Ru–C₂H₄ bond cleavage in adsorbed Ru(C₂H₄), giving Ru* + C₂H₄*, on Ru(0001) was studied in r²SCAN+rVV10//rev-vdW-DF2 (remark: the same calculation in rev-vdW-DF2 missed its lab check), where its forward barrier E_a,fwd, referenced to the adsorbed reactant equals 0.59 eV. the reaction MoCp(CO)2* → Mo(CO)2* + (Cp)* on Mo(110) precovered with 11.4 O per nm² (1.75 nm² cell) was studied in harmonic transition-state theory on rev-vdW-DF2 (remark: this method missed its lab check on clean surfaces' barriers; the layer rearranges into a higher form than its reference, and a lower one may exist; the layer has a lower arrangement that the search missed; the barrier may be far too high, as the path may not begin at the reactant's lowest pose), where its log₁₀(k_−1/s⁻¹), reverse step, per site with θ = 1 for each reacting adsorbate, T = 300 °C equals -5.4.